defect pyrochlore PbSnO3
functional: HSE06 hybrid DFT
electronic DOS in a window of about ±0.4 eV centered on the Fermi energy: 0.405 states/eV per atom

NbSn3S5Se3 (Cm), at 0.5 GPa
functional: r2SCAN meta-GGA
electronic DOS in a window of about ±0.4 eV centered on the Fermi energy: 0.302 states/eV per atom

RuPd2NiSi4 (Pm)
functional: DFT-LDA
electronic DOS in a window of about ±0.4 eV centered on the Fermi energy: 0.278 states/eV per atom

R-phase NiTi (P-3), +3.38% shear strain between [0001] and [1-100]
functional: GGA-PBEsol
electronic DOS in a window of about ±0.4 eV centered on the Fermi energy: 1.189 states/eV per atom
strain-induced change in total energy: 1.901 meV per atom
shear stress τ: 1.389 GPa